Computed values

When the zirconium vanadium niobium nitride Zr$_3$V$_2$NbN$_6$ (P3m1) is calculated with vdW-DF3-opt1, the density of states N(E) averaged over approximately E$_F$ ± 0.4 eV is 0.597 states/eV per atom. We ran GFN1-xTB (tight binding) on InAl3P3Sb (R3m) and found that its volume is 23 Å³/atom. When intermetallic W$_2$CoRh (Pmm2) is calculated with hybrid DFT (HSE06), the volume is 14 Å³/atom. We ran hybrid DFT (HSE06) on CaTiPt2Sn (I-4m2) and found that its density of states N(E) averaged over approximately E$_F$ ± 0.2 eV is 0.573 states/eV per atom. We ran DFT (r2SCAN) on intermetallic InGa$_5$Bi$_6$ (P3m1) ((0001) biaxial strain, ε$_∥$ = -3%, ε$_⊥$ = 0) (remark: doubtful: differences from other cells or methods may come from unequal k-meshes, smearings or other settings) and found that its lowest zone-centre optic mode frequency (negative when imaginary) is 18.74 cm^-1. When the tantalum germanide Ta$_2$Ge (I4/mmm) is calculated with r2SCAN+SOC, the volume is 17 Å³/atom. We ran rMS-RPBEl on NbRuSi (P4/nmm) and found that its ΔH$_f$ is -0.5 eV/atom. When the cesium sodium lithium selenide Cs$_4$NaLi$_3$Se$_4$ (I$\bar{4}$2m) is calculated with DFT (r2SCAN), the average high-frequency dielectric constant is 3.959, the zero-frequency electronic refractive index (directional average) is 1.990 and the n$_e$ − n$_o$ is -0.045.